{"formula": "amorphous InGaZnO4 (cooled at 270 K/ps)", "case": "O atom (bonded to 2 In and 1 Ga; 2.97 Å from the defect) at interstitial H (charge -1; as a hydroxyl; nearest metals Ga at 2.3 Å, Ga at 2.6 Å, In at 2.9 Å, Ga at 2.9 Å and Zn at 3.0 Å)", "xc": "r2SCAN", "remark": "such values missed their lab check; a learned potential made the glass; metals trap two of the electrons, and in HSE06 such forms are almost never as stable as charge +1; includes a lasting rearrangement of the glass", "¹⁷O QCC (C_Q) [MHz]": 5.43, "EFG asymmetry parameter η": 0.55}
{"formula": "fluorinated (10-10)-oriented wurtzite ZnO, fluorine areal density 11.9×10¹⁴ cm⁻²", "case": "reaction Zn* + CO(g) → Zn(CO)* at a top Zn atom (originally bonded to 4 F and 1 O), A = 1.34 nm² per surface cell", "xc": "rev-vdW-DF2//r2SCAN+rVV10", "remark": "not checked against measurements; the surface is metastable, as it has a lower form", "ΔE_uptake of the ligand [eV]": -0.22}
{"formula": "a-Al2O3 with an OH site density of 7.2 sites/nm²", "case": "reaction O-H* + HfCl4 → O-HfCl3* + HCl at a full inhibitor layer of aniline (bound by aniline + OH* → C6H6N* + H2O; 4.5 per nm²), less one molecule per cell,, slab cell with a surface area of 1.11 nm²", "xc": "ωB97M-V//r2SCAN+rVV10", "remark": "not checked against measurements; a higher saddle may lie on the way; from a constrained structure, not a true saddle; one patch of a glass that a learned potential made; the slab has a lower form", "apparent barrier (transition state vs. separated reactants) [eV]": -0.80, "ΔE‡ (from the adsorbed state) [eV]": 1.07, "TS energy on the inhibited surface relative to that on the uninhibited surface, each at its best site [eV]": 1.12}
{"formula": "first intermediate in the aqueous cleavage of the Si-Sb bond of SiH2(OH)-SbH2 (a cluster model of antimony-doped silicon) by HF", "case": "3 further explicit waters, etchant at 1 mol/L, associative path; at this point: adduct", "xc": "ωB97M-V/SMD//B3LYP-D4", "Si–Sb(leaving group) Wiberg bond index": 0.69, "charge of the central Si in Knizia's intrinsic atomic orbital scheme [e]": 1.11, "IAO partial charge of the leaving antimony atom [e]": -0.15, "Wiberg bond order (WBO) of the new silicon–fluorine bond": 0.41}
{"formula": "β-Si3N4(0001) surface with 6.0 OH and 6.0 NH groups per nm²", "case": "A = 1.50 nm² per surface cell", "xc": "r2SCAN+rVV10", "highest occupied energy level in the top half of the slab with respect to vacuum [eV]": -6.83, "E_CBM − E_vac for the slab's top half [eV]": -1.44}
{"formula": "GaN", "case": "Ga-site Pt, neutral defect with 3 unpaired electrons, concentration 1 × 10²⁰ cm⁻³, directionally averaged", "xc": "HSE06 (partly with r2SCAN force constants) + T-matrix and Boltzmann transport", "remark": "the same calculation in r2SCAN missed its lab check; leaves out scattering by the defect's spin or reorientation", "lattice contribution to the thermal conductivity at 200 K [W/m·K]": 129, "lattice contribution to the thermal conductivity at 400 K [W/m·K]": 78.8, "lattice contribution to the thermal conductivity at 600 K [W/m·K]": 58.4}
{"formula": "Ge", "case": "O at an interstitial site adjacent to O at an interstitial site, at the measured lattice, charge 0, atom: O with 2 Ge at 1.79 to 1.82 Å, part of the defect", "xc": "r2SCAN ΔSCF", "remark": "such values missed their lab check; one k-point can split like atoms by about 0.3 eV", "O 1s XPS chemical shift vs. interstitial O (q = 0) [eV]": 0.00, "O 1s BE shift due to initial-state effects, relative to the O_i defect at q = 0 [eV]": -0.03, "final-state component of the O 1s CLS (vs. O_i with q = 0) [eV]": 0.03}
{"formula": "amorphous In-Ga-Zn oxide (In:Ga:Zn = 10:1:1)", "case": "O atom (bonded to 3 In and 1 Ga; 3.32 Å from the defect) at interstitial H (charge -1; as H on metal; nearest metals In at 1.8 Å, In at 1.9 Å, Ga at 3.1 Å, Ga at 3.3 Å and In at 3.3 Å)", "xc": "r2SCAN", "remark": "such values missed their lab check; a learned potential made the glass; usually not the lowest form at this charge; includes a lasting rearrangement of the glass", "¹⁷O QCC (C_Q) [MHz]": -2.49, "EFG asymmetry parameter η": 0.67}
{"formula": "quartz (SiO2)", "sg": "P3_221", "case": "Cu at an interstitial site adjacent to Si-site C, charge +1, C2 symmetry, local vibrational mode: the 3rd highest of 4, in a phonon gap", "xc": "RPBE at r2SCAN's lattice", "remark": "its lab check passed, but had no case like this; the structure may be metastable in r2SCAN", "harm. freq. [1/cm]": 896}
{"formula": "free pair of neutral rhodium and silver atoms", "case": "for the lowest-energy unrestricted determinant found", "xc": "scalar-relativistic r2SCAN", "number of spin-up minus spin-down electrons with the atoms 1.6 Å apart": 0.00, "number of spin-up minus spin-down electrons with the atoms 1.8 Å apart": 2, "number of spin-up minus spin-down electrons with the atoms 2 Å apart": 2, "number of spin-up minus spin-down electrons with the atoms 2.2 Å apart": 2, "number of spin-up minus spin-down electrons with the atoms 2.4 Å apart": 2}
{"formula": "CH2C(C)C(CH3)CO* → CHC(C)C(CH3)CO* + H* on Ru(10-15)", "xc": "RPBE//rev-vdW-DF2", "remark": "the barrier may be far too high, as the path may not begin at the reactant's lowest pose", "ETS − EIS, with the adsorbed reactant as initial state [eV]": 0.67}
{"formula": "a-HfO2 with an OH site density of 6.7 sites/nm²", "case": "reaction O-H* + MoCl5 → O-MoCl4* + HCl at a full inhibitor layer of 3-hexyne (bound by hexyne + H* → C6H11*; 2.5 per nm²), slab cell with a surface area of 1.19 nm²", "xc": "HSE06-D3(BJ)//r2SCAN+rVV10", "remark": "not checked against measurements; an unconfirmed saddle; one patch of a glass that a learned potential made", "apparent barrier (transition state vs. separated reactants) [eV]": -0.39, "TS energy on the inhibited surface relative to that on the uninhibited surface, each at its best site [eV]": 1.97}
{"formula": "the gas-phase dissociation SbS2 → SbS + S", "xc": "r2SCAN-D4//ωB97X-D3(BJ)", "remark": "not checked against measurements", "BDE(0 K) [eV]": 2.71}
{"formula": "amorphous phase of ZrO2", "case": "reaction Zr-O + H2O → Zr-OH + H-O of one molecule with one Zr-O bond, one representative bond, d(Zr–O) = 2.02 Å, forming ∠Zr–O–Zr = 107° and 145°, attacked Zr bound to 7 O, leaving O to 3 Zr", "xc": "r2SCAN+rVV10", "remark": "a learned potential made the glass; other bonds change too; the attacked bond doesn't fully break", "ΔZPE of reaction (vs. free molecule + bare glass) [eV]": 0.13}
{"formula": "CoSi2", "sg": "Fm-3m", "case": "(311) surface, outer planes as cut: Si/Co/Si/Si at depths of 0.0/0.4/0.8/1.6 Å", "xc": "rev-vdW-DF2", "remark": "not checked against measurements", "electron work function [eV]": 5.1, "experimental value": "CoSi2 (Fm-3m): work function 4.62 eV (polycrystal)"}
{"formula": "AlN", "case": "N self-interstitial, charge +1, spin 1, about Cs symmetry, nucleus: Al with 4 N at 1.85 to 1.92 Å, 1.92 Å from the atom with the most spin", "xc": "DD-PBE0 on HSE06 geometries", "quadrupole coupling constant CQ(²⁷Al) [MHz]": 15.0, "atomic spin population (Voronoi partitioning) [electrons]": 0.035}